Computed values

Crystal & Space group & Case & Functional & Density of states within about 0.4 eV of the Fermi level [states/eV per atom] \\
\hline
trigonal VSiC2 & P3m1, #156 & - & r²SCAN & 0.354 \\
Zr2Pd9Al & P4/mmm & neutral Al-on-Zr antisite, 24-atom cell & HSE & 0.238 \\